Simulation summary

Q: What does r²SCAN give for Mo substituting for Al at the Σ3 (111)[1-10] symmetric tilt grain boundary in NiAl with the CsCl structure (solute coverage of one atom per 0.57 nm²) (remark: not checked against measurements)?
A: The segregation energy at the most stable site, relative to a substitutional site in bulk NiAl (negative = favorable segregation) is -0.80 eV.